Simulation summary

## La$_{2}$Ni$_{3}$Si$_{2}$ (1 0 0) (No. 12), t$_{film}$ = 9.5 Å
DFT-HSE06 results
electronic DOS in a window of about ±0.2 eV centered on the Fermi energy: 0.487 states/eV per atom

## Zr4Al (I4/m)
optB88-vdW results
electronic DOS in a window of about ±0.2 eV centered on the Fermi energy: 1.262 states/eV per atom

## AlCoHf (No. 189)
DFT-HSE06 results
electronic DOS in a window of about ±0.2 eV centered on the Fermi energy: 0.504 states/eV per atom

## O$_{3}$Re (10$\bar{1}$0) (No. 191), t$_{film}$ = 9.3 Å
vdW-DF-cx results
electronic DOS in a window of about ±0.2 eV centered on the Fermi energy: 0.380 states/eV per atom

## AgLaMgSi$_{2}$ (1 0 0) (No. 119), t$_{film}$ = 6.4 Å
DFT-r2SCAN results
remark: doubtful
electronic DOS in a window of about ±0.2 eV centered on the Fermi energy: 0.558 states/eV per atom

## Co$_{2}$Ni$_{4}$Pt (1 0 0) (No. 44), t$_{film}$ = 5.1 Å
WC results
electronic DOS in a window of about ±0.2 eV centered on the Fermi energy: 1.483 states/eV per atom
spin polarisation in the vicinity of the Fermi level: -77.88 %
largest local magnetic moment (spin contribution): 2.040 μ_B

## AgW$_{3}$ (0 1 0) (No. 71), t$_{film}$ = 8.8 Å
optB88-vdW results
electronic DOS in a window of about ±0.2 eV centered on the Fermi energy: 0.830 states/eV per atom

## Ti2Pd2Ag (P4/mbm), (100) surface, 11.1 Å film
optB88-vdW results
electronic DOS in a window of about ±0.2 eV centered on the Fermi energy: 1.305 states/eV per atom